A surface Hf atom (bonded to 6 O and H; 1.6 Å below the adsorbate-free surface's top heavy atom) beside intact adsorbed SiHMe3 on hydroxylated m-HfO2(-111) slab with 2.3 singly coordinated and 2.3 bridge-bonded OH groups per nm² of surface (coverage 0.76 per nm²) was studied in r2SCAN on r2SCAN+rVV10 geometries, where its Hf Bader charge (ground state) equals 2.64 e and its Bader charge on core-ionised Hf, counting the hole's positive charge equals 2.77 e.